DFT results

With r2SCAN, calibrated, we obtain for YMgSn$_2$ (I$\bar{4}$2m, tetragonal) (element: Sn) a ¹¹⁹Sn Mössbauer isomer shift of 2.05 mm/s.